Computed values

| Formula | Case | Functional | Remark | Enthalpy change of the reaction at 298 K [eV] |
|---|---|---|---|---|
| RuO4(g) + 2 N2H4(g) → Ru(s) + 2 N2(g) + 4 H2O(g) | - | ωB97M(2) with measured sublimation enthalpies | the same calculation in ωB97M-V missed its lab check | -9.18 |
| reaction Rh(Me-amd)(CO)2(g) + 6 N2O(g) → Rh(s) + 4 CO2(g) + 2 HCN(g) + 7/2 H2(g) + 6 N2(g) | Me-amd: N,N'-dimethylacetamidinate | CCSD(T) with measured sublimation enthalpies | - | -16.52 |
| reaction Al(CH3CH(CH2)CH3)3(g) + CoH(PF3)4(g) → CoAl(s) + 3 CH3C(CH2)CH3(g) + 4 PF3(g) + 2 H2(g) | - | ωB97M(2) with measured sublimation enthalpies and rev-vdW-DF2's formation energy of the solid | the same calculation in ωB97M-V missed its lab check | 4.92 |
| the reaction Ni(dmap)2(g) + 2/3 Si3H8(g) → NiSi2(s) + CH3N(CH3)CH2C(CH3)O(g) + CH3CHCH2(g) + CH3NCH2(g) + 8/3 H2(g) + H2O(g) | dmap: 1-dimethylamino-2-propoxide | CCSD(T) with measured sublimation enthalpies and rev-vdW-DF2's formation energy of the solid | - | 0.02 |
| reaction Co(acac)3(g) + 1/3 Si3H8(g) → CoSi(s) + 9/4 CH3CHCHC(CH3)O(g) + 15/4 CO(g) + 17/6 H2(g) | acac: acetylacetonate | ωB97M(2) with measured sublimation enthalpies and rev-vdW-DF2's formation energy of the solid | the same calculation in ωB97M-V missed its lab check | 3.47 |
| reaction Ir(CH2CHCHCH2)Cp(g) + 5/4 NH3(g) → Ir(s) + 3/4 CpH(g) + CH2CHCHCH2(g) + 5/4 HCN(g) + 3/2 H2(g) | - | CCSD(T) with measured sublimation enthalpies | - | 1.90 |
| the reaction MoCp(CO)2(NO)(g) → Mo(s) + 1/2 C2H4(g) + C2H2(g) + HCN(g) + 3 CO(g) | - | ωB97M-V with measured sublimation enthalpies | this method missed its lab check | 2.21 |
| reaction Ni(CH2CHCH2)2(g) → Ni(s) + CH3CHCH2(g) + CH2CCH2(g) | - | CCSD(T) with measured sublimation enthalpies | - | 0.39 |
| the reaction 3 Rh(C2H4)2Cp(g) + 8 SiH2I2(g) → Rh3Si4(s) + 3 CpH(g) + 4 SiI4(g) + 6 C2H4(g) + 13/2 H2(g) | - | ωB97M-V with measured sublimation enthalpies and rev-vdW-DF2's formation energy of the solid | this method missed its lab check | -6.04 |
| reaction Ni(tmeda)Cl2(g) + 2 SiH3N(CH3)2(g) → NiSi(s) + tmeda(g) + 2 CH3NCH2(g) + SiCl2(g) + 4 H2(g) | tmeda: tetramethylethylenediamine | ωB97M-V with measured sublimation enthalpies and rev-vdW-DF2's formation energy of the solid | this method missed its lab check | 2.69 |
| the reaction Ir(Me-amd)(CO)2(g) + 1/2 [AlI3]2(g) → IrAl(s) + CH3NC(CH3)NCH2(g) + 2 CO(g) + 1/2 H2(g) + 3/2 I2(g) | Me-amd: N,N'-dimethylacetamidinate | ωB97M-V with measured sublimation enthalpies and rev-vdW-DF2's formation energy of the solid | this method missed its lab check | 3.49 |
| reaction Sc(N(CH3)2)3(g) + 3 Al(CH3)3(g) + 3 H2(g) → Al3Sc(s) + 3 HCN(g) + 12 CH4(g) | - | ωB97M-V with measured sublimation enthalpies and rev-vdW-DF2's formation energy of the solid | this method missed its lab check | -3.35 |